Simulation summary

With PBE, we obtain for Pb2ZrSnO6 (lead zirconium tin oxide) (P4mm) a conduction-band effective mass of 0.35 m_e. Calculations on SI2 (P42/mnm) (on the lattice of SeI2) with rSCAN yield a conduction-band effective mass of 0.37 m_e.